Computed values

[r²SCAN] LaPd3Pt2 (space group Cmmm): bulk modulus = 162 GPa, shear modulus = 59 GPa, Young's modulus = 158 GPa
[HSE06] orthorhombic ClLuS (space group Pmmn): computed least direct gap = 3.86 eV
[evGW0 from PBE] tetragonal H4PtSr2 (space group I4/mmm): least direct gap by evGW0 = 2.17 eV
[r²SCAN+U] tetragonal CrMnO6Sr2 (space group P4/mmm): density = 5.67 g/cm³, energy above competing phases = 31 meV/atom
[PBEsol+DMFT at 600 K with a fixed double counting, paramagnetic] tetragonal CoMg4O5 (space group I4/m), double counting: fixed, kelvin: 600: paramagnet's largest lasting local moment along one axis by DMFT = 2.8 μB, largest instantaneous local moment along one axis by DMFT = 2.80 μB
[r²SCAN] monoclinic CdNaS3Sb (space group C2/c): density = 4.15 g/cm³, energy above competing phases = 10 meV/atom, cohesive energy = 3.06 eV/atom [measured: CdNaS3Sb (monoclinic): density 4.23 g/cm³ (X-ray density from unit cell)]
[r²SCAN+rVV10] monoclinic AgBBeO3 (space group P21): computed least direct gap = 2.20 eV
[rev-vdW-DF2] monoclinic thorium tritelluride (space group P21/m): density = 7.26 g/cm³, energy above competing phases = -4 meV/atom [measured: density 7.4 g/cm³ (monoclinic, pycnometric)]
[r²SCAN] monoclinic Eu4PdPt3 (space group Pm): volume = 24.4 Å³/atom
[r²SCAN+rVV10] RbNbBr3 (space group P63/mmc): magnetic moment = 0.00 μB/atom
[r²SCAN] TlMnRhSe3 (space group P63mc): magnetic moment = 0.00 μB/atom
[r²SCAN linear response, Monte Carlo] orthorhombic AsIrV (space group Pnma): Néel temperature by linear response = 613 K
[r²SCAN+D4] monoclinic antimony pentafluoride (space group Cc): density = 4.22 g/cm³
[PBEsol+DMFT at 600 K with a fixed double counting] hexagonal NiPV (space group P-62m), double counting: fixed, kelvin: 600: magnetic ions' share of the states at the poorer edge of the gap by DMFT, taken as 0 if there is no gap or a wide band sets it = 0.0 %
[r²SCAN] tetragonal Cl2F4IrK (space group P42/mcm): density = 3.80 g/cm³, energy above competing phases = 28 meV/atom, cohesive energy = 3.49 eV/atom
[r²SCAN] NaAgOs2O6 (space group C2/c): volume = 13.1 Å³/atom
[r²SCAN] NiAs2O4 (space group P42/mbc): formation energy = -1.27 eV/atom
[HSEsol] tetragonal beryllium phosphide (space group P42/nmc): computed band gap = 1.28 eV
[r²SCAN] K2AuSb (space group Cmcm): density = 4.86 g/cm³, energy above competing phases = -42 meV/atom, cohesive energy = 2.54 eV/atom
[r²SCAN] ScCl (space group R-3m): largest atomic moment = 0.39 μB, magnetisation = 0.21 T, size of the spin polarisation at Fermi level = 75 %, lead of parallel spins over the best other order = 0.0 meV per magnetic atom
[r²SCAN] ScBeSi (space group P63/mmc): density = 3.01 g/cm³, cohesive energy = 4.79 eV/atom, states at Fermi level = 0.41 per eV per atom
[r²SCAN] tetragonal vanadium(III) oxyfluoride (space group P41212): magnetic moment = 0.67 μB/atom
[PBE] Cs4CrS4 (space group P-421c): magnetic moment = 0.00 μB/atom
[PBE] DyCrO3 (space group Pnma): density = 7.87 g/cm³, energy above competing phases = -32 meV/atom [measured: density 7850 kg/m³]